- Cr4AlN3 [P63/mmc]: PBEsol magnetization M 0.79 μ_B/atom